Simulation summary

## strontium lanthanum oxide (Sr₂La₂O₅) (space group No. 63)
r²SCAN results
magnetic moment: 0.00 μB/atom

## intermetallic Cr₅PdGa₆ (space group No. 71)
r²SCAN results
density: 7.37 g/cm³
energy above competing phases: 38 meV/atom
cohesive energy: 3.39 eV/atom
states at Fermi level: 0.33 per eV per atom

## InCdPd₂Co₂Sc₂ (space group No. 99)
r²SCAN results
formation energy: -0.48 eV/atom

## cesium lead tin sulfide (Cs₈Pb₃Sn₂S₄) (space group No. 1), (100) surface
r²SCAN+rVV10 results
remark: may be polar
surface energy: 0.30 J/m2

## RbScC₂O₆ (space group No. 15)
r²SCAN results
calculated band gap: 4.25 eV

## Sn₃NiCo₃TiZr₂ (space group No. 156)
GGA-PBEsol results
remark: the magnetic order is undecided
magnetic moment: 0.10 μB/atom

## silver gallium iodide (Ag₃GaI₄) (space group No. 186)
r²SCAN+rVV10 results
formation energy: -0.20 eV/atom

## NbMn2AlC2 (space group P63/mmc)
GGA-PBEsol results
magnetic moment: 0.00 μB/atom